Simulation summary

Q: What does r²SCAN give for orthorhombic Ga4CoIrSc2 (No. 38)?
A: The cell volume per atom is 16 Å³ per atom.

Task: estimate the r²SCAN result for orthorhombic GaZr2Y (No. 63).
Answer: cell volume per atom 24 Å³ per atom

Task: estimate the HSE06+D3(BJ) result for a 2D form of monoclinic MoTiSe4 (No. 8) (thickness of 2 layers).
Answer: electronic DOS in a window of about ±0.2 eV centered on the Fermi energy 0.296 states/eV per atom

Task: estimate the r²SCAN+D3(BJ)-ATM result for the orthorhombic perovskite YLaO3 (001) surface (8.8 Å thick).
Answer: electron affinity 1.6 eV

Q: What does GGA-PBEsol give for the tetragonal ordered PbS0.6Se0.4 (110) surface (No. 139) (12.0 Å thick)?
A: The electron affinity is 3.4 eV.

Task: estimate the GGA-PBEsol result for the (100) surface of IrRh2Co4 (C2/m) (12.7 Å film).
Answer: magnetic moment per atom 1.2 μB/atom

Task: estimate the optB86b-vdW result for tetragonal Zr2Si (No. 140).
Answer: electronic DOS in a window of about ±0.4 eV centered on the Fermi energy 0.601 states/eV per atom

Q: What does GGA-PBEsol give for antimony-site lead in tetragonal In2AgAu7Sb2 (No. 139) (substitution level 1/4)?
A: The electronic DOS in a window of about ±0.4 eV centered on the Fermi energy is 0.404 states/eV per atom.